compound	space group	case	functional	remark	result
Ru<sub>3</sub>Ni(11-20) slab	P-6m2	slab thickness = 6.7 Å	optB86b-vdW	-	D(E) averaged from about 0.2 eV below to about 0.2 eV above E<sub>F</sub> 1.461 states/eV per atom
Ti<sub>5</sub>Ru<sub>4</sub>Ga	P4/mmm	-	DFT (PBEsol)	without LO-TO splitting	ω<sub>max</sub>(Γ) 360 cm-1